Calculations on an O atom (neighbours Ga at 1.82 Å (which has 3 O), Ga at 1.89 Å (4 O), In at 2.22 Å (5 O); 2.98 Å from the defect) at an O vacancy (charge +2; the missing O was bonded to 1 Ga and 2 Zn; nearest metals Ga at 2.5 Å, Zn at 2.8 Å, Zn at 2.9 Å, In at 3.0 Å and Ga at 3.7 Å) in reduced-density amorphous InGaZnO4 (ρ = 4.75 g cm⁻³) with r2SCAN with a full core hole (remark: such values missed their lab check; a learned potential made the glass) yield a shift of the onset of the O K-edge absorption (relative to the same atom without the defect) of -0.57 eV and a shift of the centroid of the O K-edge absorption (relative to the same atom without the defect) of 0.06 eV.